rev-vdW-DF2 predicts that the band of the Si-O stretch of OH bonded to Si (mixed with the bend of OH bonded to Si; motion of the slab's own bonds; 5 modes per cell) at the reacting site before the step O-H* + Si(nPr)Cl3 → O-Si(nPr)Cl2* + HCl on (101)-oriented alpha-cristobalite SiO₂ with 4.9 Q3 Si-OH surface sites per nm² (computational cell 1.6 nm² in area) has a mean bond length ⟨r⟩ of the stretching bonds of 1.644 Å.